Computed values

According to DFT (PBEsol), MgIn3 (space group Pm-3m) (r2SCAN structure) has a Fermi velocity averaged over the Fermi surface of 14.4 ×10⁵ m/s.

At the HSE06//r2SCAN+rVV10 level, initially clean a-HfO2 after O → 2 Cl exchange at 0.8 O sites per nm² (1.20 nm² cell) (remark: one patch of a glass that a learned potential made) shows a valence band edge of the slab, referenced to the vacuum level of -8.26 eV and a conduction band minimum of the slab relative to vacuum of -2.80 eV.

At the a collision-limit estimate on PBE0-D3(BJ) level, the gas-phase reaction InHBr2 → InBr2 + H (remark: not checked against measurements) shows an upper bound on log10(k∞/s⁻¹) at 200 °C of -12.3, an upper bound on log10(k∞/s⁻¹) at 300 °C of -7.3 and an upper bound on log10(k∞/s⁻¹) at 400 °C of -3.7.

At the r2SCAN on r2SCAN+rVV10 geometries level, a Cl atom (bonded to Si; one of 2 alike) of intact adsorbed Si2Cl6 on OH-terminated amorphous InGaZnO4 (6.9 OH nm⁻²) (coverage 0.86 per nm²) (remark: one small patch, and a learned potential made the glass; the surface is metastable, as it has a lower form; at best metastable, as a reacted form is lower; a bond of the surface opens) shows a ground-state QTAIM charge of Cl of -0.73 e, a Bader charge on Cl in the core-hole state, including the charge of the hole of 0.02 e and a Bader electrons gained by the adsorbate upon core-hole creation (overestimates the charge transfer) of 0.16.

According to r2SCAN + SOC, Pd2Al (space group Pnma) (r2SCAN structure, axes b < a < c) has an areal ballistic conductance for transport normal to the (111) plane of 0.592 ×10¹⁵ S/m².

At the r2SCAN+rVV10 level, a vacuum-separated ZrO2 (111) slab containing 10 cation layers and constructed from the monoclinic structure (space group P21/c) (bare) (remark: not checked against measurements) shows a surface stress σs parallel to the 7.33 Å side of the cell (+ tensile, − compressive) of 4.51 N/m, a surface stress perpendicular to the 7.33 Å cell edge (tensile positive) of 1.88 N/m and an unsigned shear surface stress along the cell's 7.33 Å side of 1.37 N/m.

According to harmonic transition-state theory on RPBE//rev-vdW-DF2, the surface reaction NH3(ads) + F(ads) → NH2(ads) + HF(ads) on Al/Rh-terminated RhAl(110) (remark: a lower minimum lies just before the saddle) has a log10 k_fwd (s⁻¹ per site, unit coverages) at 200 °C of -0.3, a log10 k_fwd (s⁻¹ per site, unit coverages) at 300 °C of 1.7 and a log10 k_fwd (s⁻¹ per site, unit coverages) at 400 °C of 3.1.

At the ωB97M-V/C-PCM//B3LYP-D4 level, the aqueous cleavage of the Hf-O bond of Hf(OH)3-OHf(OH)3 (a cluster model of HfO2) by F⁻ (3 further explicit waters, etchant at 1 mol/L, a path on which the metal first binds the new group) (remark: this method missed its lab check; includes the metal's uptake of water; the metal may hold too few waters; forms with a further bridge, which can be much lower, were left out) shows a Gibbs energy change ΔG for forming the prereaction complex from the separated reactants at 25 °C of -77.9 kJ/mol, a ΔG of TS1 for Hf-F bond formation at 25 °C with respect to the separate reactants of -51.4 kJ/mol, a Gibbs free energy change from the separated reactants to the bond-intact intermediate bearing a new non-water ligand on the metal center at 25 °C of -149.9 kJ/mol, a Gibbs free energy change ΔG on going from the separated reactants to the second TS (Hf–O scission) at 25 °C of -90.1 kJ/mol and a G_rel of the product complex (25 °C, reference: infinitely separated reactants) of -78.9 kJ/mol.

According to optB88-vdW//r2SCAN+rVV10, a full inhibitor layer of 1,3-dimethylimidazol-2-ylidene (bound by IMe → C5H7N2* + ½ H2) on clean Mo(110) (1.54 nm² cell, 2.6 molecules per nm²) (remark: r2SCAN+rVV10 missed its lab check on layers' densities and losses) has a mean reaction energy per molecule of -2.42 eV and a reaction energy of putting back the most weakly held molecule of -1.83 eV.

According to HSE06 hybrid DFT, Tc_C in diamond (C) (in its lowest form at each charge) has a relaxation volume ΔV_rel of the +1 charge state, Fermi energy at the valence band edge of 13.1 Å^3, a V_rel (q = +1, EF = CBM) of 13.9 Å^3, a dΔE_f/dε for (001) in-plane biaxial strain (positive in tension), q = +1, εF = 0 at the VBM of -676 meV/% and a rate of change of formation energy with axial tensile strain, stress applied along [110] only, charge +1, electron chemical potential at the valence band maximum of -334 meV/%.

At the HISS level, a-In-Ga-Zn-O (In:Ga:Zn = 4:1:1) containing an H_i defect (174-atom sample no. 5) (remark: a learned potential made the glass; not checked against measurements; corrected for the glass's own relaxation) shows a position of the (+1/-1) defect level below the bottom of the conduction band (energetically most favourable site for each charge, hydride centres only at -1) of -0.60 eV and a (+1/-1) charge transition level below the conduction band minimum, between the most stable site of each charge state of -0.55 eV.

At the PBEsol ΔSCF on r2SCAN+rVV10 geometries level, a surface O atom (bonded to 2 La, and to Hf of the adsorbate; 0.3 Å below the adsorbate-free surface's top heavy atom) beside the adsorbed product of the step O-H* + Hf(NMe2)4 → O-Hf(NMe2)3* + HNMe2 on hydroxylated hexagonal La2O3(0001) surface at a coverage of 10.0 OH nm⁻² (coverage 0.83 per nm²) (remark: its lab check passed, but had no case like this; one of several forms of this termination; the surface is metastable, as it has a lower form; the product may have lower forms; a little less sure, as it converged slowly) shows an O 1s BE (vs. E_vac of the adsorbate-free surface, one-point calibration to experiment) of 532.51 eV.

According to scalar-relativistic MP2, an isolated neutral Ni–W atom pair (lowest electronic state found, relative to the separate atoms) (remark: not checked against measurements; less sure, as one determinant describes the pair poorly) has an interatomic potential energy U(r) at r = 0.7 Å of 714.6 eV and an interatomic potential energy U(r) at r = 0.9 Å of 227.0 eV.

According to HSE06 (partly with r2SCAN force constants) + T-matrix and Boltzmann transport, Sn on Al's site in wurtzite AlN (space group P63mc) (charge +1, no free-carrier scattering, averaged over directions) (remark: the same calculation in r2SCAN missed its lab check on dopants that give free carriers; the defect's scattering is probably a little low) has a lattice heat conductivity for 1 × 10¹⁷ defects per cubic centimetre at 300 K of 338 W m⁻¹ K⁻¹, a lattice thermal conductivity at 300 K for a defect concentration of 1 × 10¹⁸ cm⁻³ of 325 W m⁻¹ K⁻¹, a 300 K lattice thermal conductivity at a defect density of 1E19 cm-3 of 262 W m⁻¹ K⁻¹, a κ_latt(300 K) at a defect concentration of 1×10²⁰ cm⁻³ of 136 W m⁻¹ K⁻¹ and a κL at 300 K with 1 × 10²¹ defects/cm³ of 41.8 W m⁻¹ K⁻¹.

At the r2SCAN+rVV10 with HSE06 band edges level, Si_i in 2H-MoSe2 (remark: a lower state may be missing) shows a zero-phonon line for hole capture in charge state -2 of 0.77 eV, a Franck–Condon shift for hole capture at charge -2 of 0.08 eV, an avg. phonon energy (h⁺ capture at q = -2) of 19 meV, a lower bound on the HR factor for hole capture at charge -2 of 4.4, a classical barrier ΔEb for non-radiative hole capture in the -2 charge state of 1.43 eV and a PL band width W(300 K) for hole capture by the -2 state of 0.16 eV.

At the r2SCAN+rVV10 level, NH3 adsorbed on α-cristobalite SiO2(101) with 4.9 OCH3 per nm² (coverage 0.61 per nm², intact) (remark: distant slab atoms move, so it may depend on the cell's size; at best metastable, as a reacted form is lower in r2SCAN+rVV10) shows a shortest N-H···O hydrogen bond length, from adsorbate H to acceptor O of 2.20 Å and a maximum adsorption-induced N–H bond length change of 0.003 Å.